At the PBEsol level, Na2CuCl3 [P-3m1, No. 164] (remark: doubtful) shows a hole conductivity effective mass (directional harmonic mean) of 2.785 mₑ.